Calculations on ZrTe2 (P63/mmc) with DFT-LDA yield a cell volume per atom of 28.5 A^3/atom.